Simulation summary

According to vdW-DF-cx, Ti4ZnPt (space group Cmmm) (remark: doubtful: it includes the strain energy of another functional's geometry) has an energy of mixing from Ti2Pt and Ti2Zn in the I4/mmm structure of 5.313 meV/atom.